{"compound": "chalcopyrite magnesium germanium diarsenide", "system": "(110) facet, 8.4 Å film", "method": "SevenNet-0 (machine-learned potential)", "surface energy σ [J m⁻²]": 0.53}
{"compound": "4H-ZnS", "space_group": "P63mc", "system": "neutral F interstitial, under +2.4% of biaxial strain in the (0001) plane, 32-atom cell, S-rich", "method": "LDA", "remark": "doubtful: it includes the strain energy of another functional's geometry", "E_f [eV]": -1.28}